Calculated properties

Calculations on a neutral Si monovacancy in hafnium(IV) silicate (Cmmm) (24-atom cell) with WC yield a calculated largest eigenvalue gap in the neighborhood of the Fermi level of 2.637 eV and a calculated E_gap (HOMO-LUMO) of 0.000 eV. When undoped HfSiO4 (amorphous) is measured, the band gap is 6.0 eV.